crystal & symmetry & system & observed & functional & calculated band-gap energy [eV] \\
\hline
Ba3Hf2Nb2O12 & Pn-3m & - & - & HSE & 3.99 \\
Na2Ga(SO4)F3 & Pbcn & - & - & HSE & 6.94 \\
GaSiTe & R$\bar{3}$m, No. 166 & start: r²SCAN & - & GW (G0W0 from r2SCAN) & 1.47 \\
O$_{8}$Sn$_{3}$Zr & Pmmm, No. 47 & - & - & HSE & 3.14 \\
CdKP & P6$_{3}$/mmc, No. 194 & - & - & HSE & 1.04 \\
SrSi4O9 & C2 & - & - & HSE & 6.48 \\
LaPbPd$_{2}$ & Fm$\bar{3}$m, No. 225 & - & - & r²SCAN & 0.00 \\
AgCs$_{3}$CuLiS$_{2}$Te & P2$_{1}$/m, No. 11 & - & - & HSE06+D3 & 1.85 \\
La$_{6}$N$_{6}$O$_{3}$Si$_{2}$ & P$\bar{1}$, No. 2 & - & - & HSE & 0.90 \\
Na2La2Ag(BO3)3 & Amm2 & - & - & HSE & 4.57 \\
LiGaGe2N4 & I-4 & - & - & DD-RSH-CAM with spin-orbit coupling & 4.41 \\
Ca$_{2}$MgMoO$_{6}$ & P2$_{1}$/c, No. 14 & - & - & DD-r2SCANH with spin-orbit coupling & 4.69 \\
K2Pb3O4 & P1 & - & - & HSE & 2.24 \\
F$_{6}$H$_{8}$MgN$_{2}$Ru & I4/m, No. 87 & - & - & HSE & 3.72 \\
B$_{2}$Ba$_{2}$O$_{6}$Zn & C2/m, No. 12 & - & - & HSE & 5.70 \\
KLa$_{2}$NaO$_{8}$V$_{2}$ & P4mm, No. 99 & - & - & HSE & 2.91 \\
BaHLuO$_{2}$ & P2$_{1}$2$_{1}$2$_{1}$, No. 19 & - & - & DD-r2SCANH with spin-orbit coupling & 5.78 \\
Mg7Zn8AlOF31 & Cm & - & - & HSE & 5.47 \\
MgLi$_2$SiTe$_4$ & I-4, tetragonal & - & - & r²SCAN & 2.14 \\
Ac$_{7}$Ga$_{3}$N$_{12}$ThZn & P$\bar{1}$, No. 2 & - & - & r2SCAN+rVV10 & 2.18 \\
N$_{3}$Ti$_{2}$Zr$_{2}$ & R$\bar{3}$m, No. 166 & - & - & r²SCAN & 0.00 \\
Cd$_{11}$HLi$_{18}$S$_{39}$SbSn$_{9}$ & P1, No. 1 & - & - & r²SCAN & 2.09 \\
MoTeSe & C2/m & - & - & rev-vdW-DF2 & 0.00 \\
Ac$_{2}$LiNbO$_{6}$ & P2$_{1}$/c, No. 14 & - & - & r²SCAN & 4.01 \\
GaN$_{4}$PZn$_{2}$ & Pm, No. 6 & - & - & HSE & 3.84 \\
KMo2SbSe & P-6m2 & - & - & HSE & 0.05 \\
O$_{2}$Si & I4$_{1}$/amd, No. 141 & - & O2Si (phase not stated): band gap = 8.6 eV (bulk) & r²SCAN & 7.20 \\
C$_{2}$Ca-II & C2/c, No. 15 & - & - & PBE0 & 4.03 \\
Ni$_{9}$PPa$_{2}$ & P$\bar{6}$m2, No. 187 & - & - & r²SCAN & 0.00 \\
As$_{4}$BeCdGe$_{2}$ & I$\bar{4}$, No. 82 & - & - & HSE & 1.01 \\
La$_{8}$O$_{32}$PdTa$_{6}$W & P1, No. 1 & start: r²SCAN & - & GW (G0W0 from r2SCAN) & 2.36 \\
CsNaS & P6$_{3}$/mmc, No. 194 & - & - & HSE & 3.17 \\